Calculated properties

wurtzite AlN with 12.5% Be and 12.5% Ti on the cation sublattice, stress-free, one quasi-random Al36Be6Ti6N48 cell | DFT-LDA (remark: not checked against measurements) | a lattice parameter: 3.094 angstrom | c-axis lattice parameter: 4.847 angstrom
Zr-substituted Pca2₁ HfO2, 75% of cation sites, stress-free, one quasi-random Zr24Hf8O64 cell | hybrid DFT (HSE06) | a lattice parameter: 5.262 angstrom | cell parameter b: 5.051 angstrom | c-axis lattice parameter: 5.078 angstrom
wurtzite AlN with 12.5% Ga and 12.5% Lu on the cation sublattice, stress-free, one quasi-random Al36Ga6Lu6N48 cell | DFT (PBEsol) (remark: not checked against measurements) | a lattice parameter: 3.194 angstrom | c-axis lattice parameter: 5.076 angstrom
polar orthorhombic (Pca21) HfO2 with Si on 3.12% of the cation sites, stress-free, one quasi-random Hf31SiO64 cell | DFT (r2SCAN) (remark: not checked against measurements) | a lattice parameter: 5.266 angstrom | cell parameter b: 5.016 angstrom | c-axis lattice parameter: 5.046 angstrom
wurtzite AlN with Mg on 4.17% of the cation sites and Ge on 4.17% of the cation sites, stress-free, one quasi-random Al44Mg2Ge2N48 cell | DFT (r2SCAN) (remark: not checked against measurements) | a lattice parameter: 3.117 angstrom | c-axis lattice parameter: 4.997 angstrom
polar orthorhombic (Pca21) ZrO2 with Ce on 18.8% of the cation sites, stress-free, one quasi-random Zr26Ce6O64 cell | DFT (PBEsol) | a lattice parameter: 5.298 angstrom | cell parameter b: 5.135 angstrom | c-axis lattice parameter: 5.155 angstrom
wurtzite GaN with 8.33% Zn and 8.33% Si on the cation sublattice, (0001) film at +2% biaxial strain, one quasi-random Ga40Zn4Si4N48 cell | DFT-LDA (remark: not checked against measurements) | a lattice parameter: 3.201 angstrom | c-axis lattice parameter: 5.071 angstrom
C14 Laves phase KPb2 | DFT (r2SCAN) | unit-cell parameter a: 6.707 angstrom | c-axis lattice parameter: 10.852 angstrom [lab value: a = 6.66, c = 10.76 Å (C14, 298 K, X-ray powder diffraction)]